DFT results

Within PET-MAD-S 1.6 (machine-learned potential), Sb2GaP2As (P3m1, no. 156) (remark: doubtful: it relaxed to a cell whose proportions differ from the given one's by over 8%) is found to have a formation energy of 0.00 eV per atom.
CsMnI3 (P63/mmc, no. 194) was studied in DFT (PBE), where its formation energy equals -1.04 eV per atom.
Within MACE-MPA-0 (machine-learned potential), Li5TaO5 (C2/m, no. 12) is found to have a formation energy of -2.46 eV per atom.
Within DFT (PBE), orthorhombic SrF2 is found to have a formation energy of -3.89 eV per atom. In the lab, SrF2 (Fm-3m) shows a formation enthalpy of -1215 kJ/mol (298 K).
Within PBE+D3(BJ), TiSnNbS6 (P3m1, no. 156) is found to have a formation energy of -0.99 eV per atom.
Within revPBE, Ag6GaAlF12 (R-3m, no. 166) (remark: doubtful: it includes the strain energy of another functional's geometry) is found to have a formation energy of -1.71 eV per atom.
Within PET-OMat-S (machine-learned potential), Fe2Co3Pt (Cmmm, no. 65) is found to have a formation energy of -0.03 eV per atom.
Within RPBE, CdHgSSe (P3m1, no. 156) is found to have a formation energy of -0.46 eV per atom.